Simulation summary

r2SCAN gives Ni3Zn2Ga2 in R-3m a bare Drude plasma energy of 5.67 eV, a lowest bare plasma energy over all polarisations of 4.61 eV, a first (lowest) plasmon energy of 14.53 eV, a plasmonic quality factor −ε1/ε2 at 633 nm of 0.77, an opaque-surface solar absorptance α_sol of 37 % and a luminous transmittance T_lum for a 10 nm thin film of 37 %.
r2SCAN predicts that TaNi₃S₄ in No. 215 has a bare Drude plasma energy of 1.30 eV, a first (lowest) plasmon energy of 19.82 eV, an opaque-surface solar absorptance α_sol of 70 %, a luminous transmittance T_lum for a 10 nm thin film of 82 % and an avg. Im ε_inter for λ from 800 to 2500 nm of 12.